Relaxed structures from a DFT study of B on N's site at the perfect screw dislocation in BN (F-43m)

They can include metastable forms and reference structures, such as a clean host or a free molecule. Learned potentials proposed many of the starting structures, and made any amorphous part.

The defect in the perfect supercell (B289N287, charge -1, net moment 1 μB), relaxed in r2SCAN:
576
Lattice="13.2641 -12.5055 0 13.2641 12.5055 0 0 0 10.2107" pbc="T T T"
N 13.265 -10.94 0
B 14.736 -10.422 0
N 10.316 -8.852 0.001
N 14.735 -8.858 0
B 11.789 -8.335 0
B 16.208 -8.338 0
N 7.368 -6.77 0
N 11.788 -6.771 0
N 16.206 -6.777 0.001
B 8.842 -6.251 0
B 13.261 -6.252 0
B 17.681 -6.255 -0.001
N 8.841 -4.687 0
N 13.26 -4.69 0.001
N 17.675 -4.695 0.002
B 5.894 -4.167 0
B 10.315 -4.167 0
B 14.735 -4.17 0.001
N 5.895 -2.604 0
N 10.315 -2.605 0
N 14.731 -2.607 0.001
N 19.111 -2.601 0.026
N 23.613 -2.605 0.012
B 2.947 -2.084 -0.001
B 7.368 -2.083 0
B 11.789 -2.084 0
B 16.207 -2.087 0.003
B 20.581 -2.048 0.023
N 2.948 -0.521 0
N 7.369 -0.521 0
N 11.79 -0.522 0
N 16.208 -0.521 0.002
N 20.613 -0.478 0.026
N 25.062 -0.516 0.001
B -0.001 -0.001 0
B 4.42 0 0
B 8.843 0.001 0
B 13.264 -0.001 0.001
B 17.687 -0.001 0.004
N 4.42 1.562 0
N 8.843 1.561 0
N 13.265 1.562 0
N 17.685 1.566 0.002
N 22.107 1.574 0.002
B 5.894 2.084 0
B 10.318 2.084 0
B 14.739 2.083 0.001
B 19.16 2.088 0.003
B 23.58 2.088 -0.001
N 5.893 3.643 0
N 10.319 3.643 0
N 14.739 3.647 0
N 19.158 3.653 0.001
B 7.369 4.168 0
B 11.791 4.169 -0.001
B 16.213 4.169 0
B 20.633 4.171 0.001
N 7.367 5.721 0.001
N 11.793 5.729 -0.001
N 16.213 5.732 0
B 8.847 6.248 0.004
B 13.264 6.253 -0.001
B 17.685 6.254 0
N 8.852 7.784 0.012
N 17.686 7.817 0
B 14.737 8.337 -0.001
N 14.742 9.899 0
B 11.795 10.418 0.004
B 12.525 -10.422 1.276
N 12.525 -8.857 1.276
N 16.946 -8.859 1.276
B 9.578 -8.335 1.277
B 13.998 -8.337 1.276
N 9.578 -6.77 1.277
N 13.997 -6.774 1.277
N 18.42 -6.776 1.276
B 6.632 -6.251 1.277
B 11.051 -6.252 1.277
B 15.471 -6.254 1.277
N 6.632 -4.687 1.276
N 11.051 -4.688 1.277
N 15.468 -4.692 1.278
N 19.894 -4.691 1.274
B 8.105 -4.167 1.276
B 12.525 -4.169 1.277
B 16.944 -4.17 1.277
B 21.373 -4.164 1.265
N 3.687 -2.605 1.276
N 8.105 -2.604 1.276
N 12.524 -2.606 1.277
N 16.93 -2.607 1.286
N 21.367 -2.604 1.302
B 5.158 -2.083 1.276
B 9.579 -2.083 1.276
B 13.998 -2.085 1.278
B 18.405 -2.088 1.282
B 22.84 -2.089 1.265
N 0.74 -0.521 1.277
N 5.159 -0.521 1.276
N 9.579 -0.521 1.276
N 13.999 -0.522 1.277
N 18.414 -0.515 1.284
N 22.843 -0.52 1.274
B 2.21 0 1.276
B 6.632 0.001 1.276
B 11.054 0 1.276
B 15.475 -0.001 1.278
B 19.893 0.016 1.282
B 24.315 -0.003 1.272
N 2.21 1.563 1.276
N 6.632 1.562 1.276
N 11.055 1.561 1.276
N 15.475 1.563 1.278
N 19.89 1.581 1.286
N 24.317 1.566 1.276
B 3.683 2.084 1.276
B 8.106 2.085 1.276
B 12.529 2.084 1.276
B 16.95 2.084 1.278
B 21.369 2.088 1.277
N 8.107 3.643 1.277
N 12.53 3.645 1.276
N 16.949 3.649 1.277
N 21.369 3.654 1.278
B 5.157 4.169 1.276
B 9.583 4.166 1.277
B 14.002 4.168 1.276
B 18.423 4.171 1.277
N 9.585 5.719 1.28
N 14.004 5.73 1.276
N 18.422 5.735 1.277
B 6.634 6.255 1.272
B 11.055 6.252 1.276
B 15.475 6.253 1.276
N 11.059 7.811 1.277
N 15.477 7.815 1.276
B 12.528 8.336 1.276
B 16.948 8.338 1.276
N 12.54 9.899 1.28
B 14.004 10.419 1.277
B 19.162 -4.168 2.55
B 22.106 -0.004 2.55
B 10.318 8.335 2.549
N 13.264 -10.942 2.552
B 14.736 -10.422 2.552
N 10.315 -8.856 2.553
N 14.736 -8.858 2.553
B 11.788 -8.337 2.553
B 16.21 -8.337 2.552
N 7.368 -6.77 2.553
N 11.787 -6.773 2.553
N 16.209 -6.775 2.553
B 8.841 -6.251 2.553
B 13.261 -6.253 2.553
B 17.685 -6.252 2.552
N 8.841 -4.687 2.553
N 13.26 -4.69 2.554
N 17.682 -4.691 2.553
B 5.895 -4.167 2.552
B 10.315 -4.168 2.553
B 14.735 -4.17 2.554
N 5.896 -2.604 2.552
N 10.315 -2.605 2.553
N 14.73 -2.606 2.556
N 19.154 -2.606 2.559
N 23.585 -2.607 2.553
B 2.949 -2.084 2.552
B 7.369 -2.083 2.552
B 11.789 -2.085 2.553
B 16.205 -2.086 2.556
B 20.637 -2.088 2.555
N 2.949 -0.521 2.552
N 7.369 -0.521 2.553
N 11.79 -0.522 2.553
N 16.207 -0.521 2.556
N 20.631 -0.516 2.559
N 25.056 -0.522 2.552
B 4.421 0.001 2.552
B 8.843 0 2.553
B 13.264 -0.001 2.553
B 17.685 0 2.555
N 4.421 1.563 2.552
N 8.844 1.561 2.553
N 13.265 1.562 2.553
N 17.683 1.567 2.556
N 22.106 1.566 2.553
B 5.895 2.085 2.552
B 10.318 2.083 2.553
B 14.739 2.083 2.553
B 19.159 2.09 2.556
B 23.579 2.083 2.552
N 5.895 3.646 2.552
N 10.32 3.641 2.553
N 14.74 3.646 2.553
N 19.158 3.655 2.556
B 7.37 4.17 2.551
B 11.793 4.167 2.552
B 16.213 4.168 2.553
B 20.632 4.171 2.554
N 7.37 5.729 2.552
N 11.795 5.727 2.552
N 16.213 5.732 2.552
B 8.846 6.252 2.551
B 13.266 6.251 2.552
B 17.686 6.254 2.553
N 8.846 7.811 2.553
N 13.269 7.813 2.552
N 17.687 7.817 2.552
B 14.739 8.336 2.552
N 14.744 9.899 2.553
B 11.791 10.418 2.551
B 13.262 12.503 2.551
B 12.525 -10.423 3.829
N 12.525 -8.857 3.829
N 16.947 -8.859 3.829
B 9.578 -8.337 3.829
B 13.999 -8.337 3.829
N 9.578 -6.772 3.829
N 13.998 -6.774 3.829
N 18.421 -6.775 3.829
B 6.631 -6.251 3.829
B 11.051 -6.252 3.829
B 15.473 -6.253 3.829
N 6.632 -4.687 3.829
N 11.051 -4.689 3.829
N 15.471 -4.691 3.83
N 19.897 -4.692 3.829
B 8.105 -4.167 3.829
B 12.525 -4.169 3.83
B 16.949 -4.17 3.83
B 21.375 -4.172 3.828
N 3.688 -2.605 3.828
N 8.105 -2.604 3.829
N 12.523 -2.606 3.83
N 16.944 -2.607 3.832
N 21.372 -2.607 3.834
B 5.159 -2.083 3.828
B 9.579 -2.084 3.829
B 13.998 -2.085 3.831
B 18.424 -2.087 3.831
B 22.847 -2.089 3.828
N 0.739 -0.522 3.828
N 5.159 -0.521 3.829
N 9.579 -0.522 3.829
N 13.999 -0.522 3.83
N 18.421 -0.521 3.833
N 22.845 -0.522 3.829
B 2.21 0 3.828
B 6.632 0.001 3.829
B 11.054 -0.001 3.829
B 15.475 -0.001 3.831
B 19.899 -0.001 3.831
B 24.317 -0.003 3.828
N 2.21 1.563 3.828
N 6.632 1.563 3.829
N 11.055 1.559 3.829
N 15.474 1.563 3.831
N 19.895 1.567 3.832
N 24.317 1.564 3.829
B 3.684 2.085 3.829
B 8.107 2.084 3.828
B 12.529 2.083 3.829
B 16.949 2.084 3.831
B 21.37 2.083 3.83
N 8.107 3.645 3.828
N 12.53 3.644 3.828
N 16.949 3.649 3.83
N 21.369 3.65 3.83
B 5.158 4.169 3.829
B 9.583 4.166 3.827
B 14.003 4.167 3.829
B 18.422 4.172 3.83
N 9.584 5.726 3.827
N 14.005 5.729 3.828
N 18.422 5.735 3.83
B 6.635 6.253 3.828
B 11.056 6.251 3.827
B 15.476 6.252 3.829
N 11.059 7.811 3.826
N 15.479 7.815 3.828
B 12.529 8.334 3.827
B 16.95 8.338 3.828
N 12.533 9.898 3.827
B 14.003 10.419 3.827
N 13.264 -10.942 5.104
B 14.736 -10.422 5.105
N 10.315 -8.856 5.105
N 14.736 -8.858 5.105
B 11.788 -8.337 5.105
B 16.21 -8.337 5.105
N 7.368 -6.771 5.105
N 11.788 -6.773 5.105
N 16.209 -6.775 5.105
B 8.841 -6.251 5.105
B 13.262 -6.253 5.105
B 17.686 -6.253 5.106
N 8.841 -4.688 5.105
N 13.261 -4.69 5.105
N 17.683 -4.692 5.106
B 5.895 -4.167 5.105
B 10.315 -4.168 5.105
B 14.736 -4.17 5.106
B 19.163 -4.171 5.108
N 5.896 -2.604 5.105
N 10.315 -2.605 5.106
N 14.733 -2.606 5.106
N 19.158 -2.608 5.108
N 23.587 -2.608 5.1
B 2.95 -2.084 5.103
B 7.368 -2.083 5.105
B 11.789 -2.085 5.106
B 16.209 -2.086 5.106
B 20.639 -2.089 5.103
N 2.95 -0.521 5.104
N 7.369 -0.521 5.105
N 11.79 -0.522 5.106
N 16.21 -0.522 5.107
N 20.634 -0.52 5.108
N 25.057 -0.522 5.103
B 0 -0.002 5.104
B 4.421 0.001 5.105
B 8.843 0 5.105
B 13.264 -0.001 5.106
B 17.687 -0.001 5.108
B 22.11 -0.004 5.108
N 4.421 1.563 5.105
N 8.844 1.561 5.104
N 13.265 1.562 5.106
N 17.685 1.565 5.107
N 22.107 1.565 5.106
B 5.895 2.085 5.105
B 10.319 2.082 5.104
B 14.739 2.083 5.106
B 19.16 2.087 5.106
B 23.58 2.083 5.106
N 5.895 3.646 5.104
N 10.32 3.64 5.102
N 14.739 3.646 5.106
N 19.158 3.652 5.106
B 7.37 4.168 5.104
B 11.793 4.166 5.104
B 16.213 4.168 5.106
B 20.633 4.17 5.106
N 7.37 5.728 5.103
N 11.796 5.726 5.102
N 16.213 5.732 5.105
B 8.847 6.249 5.103
B 13.267 6.251 5.103
B 17.686 6.254 5.106
N 8.847 7.81 5.1
N 13.27 7.812 5.102
N 17.687 7.817 5.105
B 10.32 8.334 5.103
B 14.74 8.336 5.103
N 14.746 9.899 5.102
B 11.794 10.418 5.103
B 12.526 -10.421 6.382
N 12.526 -8.856 6.381
N 16.947 -8.859 6.381
B 9.579 -8.335 6.382
B 13.999 -8.337 6.381
N 9.578 -6.771 6.381
N 13.998 -6.774 6.381
N 18.42 -6.777 6.381
B 6.631 -6.251 6.382
B 11.051 -6.252 6.382
B 15.472 -6.254 6.382
N 6.632 -4.687 6.382
N 11.051 -4.688 6.382
N 15.47 -4.691 6.381
N 19.896 -4.695 6.382
B 8.105 -4.167 6.382
B 12.525 -4.168 6.382
B 16.947 -4.171 6.383
B 21.378 -4.179 6.388
N 3.687 -2.605 6.381
N 8.105 -2.604 6.382
N 12.524 -2.606 6.382
N 16.94 -2.607 6.381
N 21.375 -2.61 6.375
B 5.158 -2.083 6.381
B 9.579 -2.083 6.382
B 13.999 -2.085 6.383
B 18.415 -2.089 6.383
B 22.855 -2.089 6.388
N 0.742 -0.521 6.379
N 5.159 -0.521 6.381
N 9.579 -0.522 6.382
N 14 -0.522 6.383
N 18.42 -0.52 6.384
N 22.848 -0.52 6.382
B 2.21 0 6.38
B 6.632 0.001 6.381
B 11.054 -0.001 6.382
B 15.476 -0.002 6.384
B 19.897 0.008 6.383
B 24.319 -0.002 6.383
N 2.211 1.563 6.381
N 6.632 1.561 6.381
N 11.055 1.56 6.381
N 15.475 1.563 6.383
N 19.895 1.571 6.381
N 24.318 1.566 6.381
B 3.683 2.084 6.381
B 8.106 2.084 6.381
B 12.529 2.083 6.382
B 16.95 2.083 6.384
B 21.371 2.086 6.383
N 8.107 3.641 6.379
N 12.53 3.645 6.381
N 16.949 3.648 6.383
N 21.369 3.652 6.381
B 5.158 4.168 6.382
B 9.584 4.163 6.377
B 14.002 4.168 6.382
B 18.423 4.17 6.383
N 9.587 5.713 6.371
N 14.004 5.73 6.381
N 18.422 5.734 6.382
B 11.056 6.25 6.377
B 6.634 6.25 6.383
B 15.475 6.253 6.381
N 11.062 7.809 6.375
N 15.477 7.815 6.381
B 12.53 8.335 6.377
B 16.949 8.338 6.381
N 12.547 9.899 6.371
B 14.007 10.419 6.376
N 23.63 -2.603 7.631
B 20.593 -2.057 7.6
B 8.851 6.24 7.645
N 8.856 7.768 7.631
B 11.804 10.417 7.645
N 13.266 -10.939 7.657
B 14.736 -10.421 7.657
N 10.316 -8.852 7.657
N 14.736 -8.858 7.657
B 11.789 -8.335 7.658
B 16.209 -8.338 7.658
N 7.368 -6.77 7.658
N 11.788 -6.771 7.658
N 16.206 -6.776 7.657
B 8.841 -6.251 7.658
B 13.262 -6.252 7.658
B 17.682 -6.256 7.659
N 8.841 -4.687 7.658
N 13.26 -4.689 7.658
N 17.677 -4.694 7.657
B 5.894 -4.167 7.658
B 10.315 -4.167 7.658
B 14.735 -4.17 7.659
B 19.162 -4.178 7.667
N 5.895 -2.604 7.658
N 10.315 -2.605 7.658
N 14.733 -2.606 7.659
N 19.143 -2.609 7.656
B 2.948 -2.084 7.657
B 7.368 -2.083 7.658
B 11.789 -2.084 7.658
B 16.209 -2.087 7.661
N 2.949 -0.521 7.657
N 7.369 -0.521 7.658
N 11.79 -0.522 7.658
N 16.21 -0.522 7.66
N 20.63 -0.505 7.656
N 25.065 -0.516 7.654
B 0 0 7.656
B 4.42 0 7.657
B 8.843 0.001 7.658
B 13.265 -0.001 7.659
B 17.688 -0.002 7.663
B 22.116 0 7.667
N 4.42 1.562 7.657
N 8.843 1.561 7.657
N 13.265 1.562 7.659
N 17.685 1.565 7.66
N 22.108 1.572 7.657
B 5.894 2.084 7.657
B 10.318 2.083 7.657
B 14.739 2.083 7.659
B 19.16 2.087 7.661
B 23.581 2.088 7.659
N 5.893 3.642 7.657
N 10.319 3.642 7.656
N 14.739 3.647 7.658
N 19.159 3.652 7.658
B 7.369 4.167 7.656
B 11.791 4.168 7.657
B 16.213 4.168 7.659
B 20.633 4.171 7.659
N 7.367 5.718 7.654
N 11.794 5.728 7.656
N 16.213 5.732 7.658
B 13.264 6.253 7.657
B 17.685 6.254 7.658
N 13.268 7.814 7.656
N 17.686 7.817 7.658
B 10.313 8.339 7.654
B 14.738 8.337 7.657
N 14.743 9.899 7.656
B 12.528 -10.415 8.934
N 12.528 -8.852 8.934
N 16.943 -8.863 8.934
B 9.578 -8.334 8.935
B 13.999 -8.335 8.934
N 9.578 -6.77 8.934
N 13.998 -6.773 8.934
N 18.409 -6.791 8.934
B 6.631 -6.251 8.934
B 11.052 -6.251 8.934
B 15.472 -6.253 8.935
N 6.632 -4.687 8.934
N 11.051 -4.688 8.934
N 15.468 -4.691 8.935
N 19.867 -4.736 8.93
B 8.105 -4.167 8.934
B 12.525 -4.168 8.935
B 16.946 -4.171 8.936
B 21.358 -4.228 8.906
N 3.686 -2.605 8.934
N 8.105 -2.604 8.934
N 12.524 -2.606 8.935
N 16.938 -2.607 8.935
B 5.158 -2.083 8.934
B 9.579 -2.083 8.934
B 13.999 -2.085 8.935
B 18.421 -2.088 8.947
B 22.894 -2.054 8.906
N 0.74 -0.521 8.934
N 5.158 -0.521 8.934
N 9.579 -0.521 8.934
N 13.999 -0.522 8.935
N 18.419 -0.519 8.938
N 22.877 -0.479 8.93
B 2.209 -0.001 8.934
B 6.631 0.001 8.934
B 11.054 0 8.934
B 15.476 -0.002 8.936
B 19.899 0.002 8.947
B 24.323 0.016 8.933
N 2.209 1.562 8.934
N 6.632 1.562 8.934
N 11.054 1.561 8.934
N 15.475 1.563 8.935
N 19.894 1.573 8.935
N 24.328 1.58 8.934
B 3.681 2.083 8.934
B 8.106 2.085 8.934
B 12.528 2.084 8.934
B 16.95 2.084 8.936
B 21.37 2.087 8.936
N 8.106 3.643 8.934
N 12.529 3.645 8.934
N 16.949 3.649 8.935
N 21.369 3.654 8.935
B 5.152 4.163 8.934
B 9.582 4.168 8.933
B 14.002 4.168 8.934
B 18.423 4.171 8.935
N 9.584 5.721 8.932
N 14.003 5.73 8.934
N 18.422 5.735 8.934
B 6.618 6.241 8.933
B 11.052 6.254 8.932
B 15.475 6.253 8.934
N 11.055 7.814 8.931
N 15.477 7.816 8.934
B 12.524 8.338 8.932
B 16.948 8.338 8.934
N 12.538 9.899 8.932
B 14.001 10.419 8.933
B 21.415 -2.638 9.005
B 19.16 -4.166 10.204
B 22.104 -0.002 10.204
N 13.267 7.814 10.21
B 10.309 8.341 10.206
